[DFT-r2SCAN] rhombohedral Rh4ZrMgSc2 in R-3m, No. 166: hyperbolic bandwidth = 0.00 eV, average interband dielectric loss factor ε″ over the 800–2500 nm band = 42
[DFT-r2SCAN] ScPt7P2 in I4/mmm: N_3d(EF) of Sc in states/(eV·Sc atom) = 0.15, N_5d(EF) of Pt in states/(eV·Pt atom) = 0.18, N_3p(EF) of P in states/(eV·P atom) = 0.23
[DFT-r2SCAN] monoclinic CuAsTe in C2/m, No. 12: worst-axis ρ0λ = 79.8 ×10⁻¹⁶ Ω m²
[DFT-r2SCAN] hexagonal Ga5InBa5 in P-6m2, No. 187: unscreened Drude plasma energy = 2.02 eV, position of the lowest plasmon resonance = 9.93 eV, fraction of incident sunlight absorbed by an opaque specimen = 49 %, visible light transmission (VLT) through a 10 nm film = 28 %, hyperbolic bandwidth = 0.00 eV, average interband dielectric loss factor ε″ over the 800–2500 nm band = 25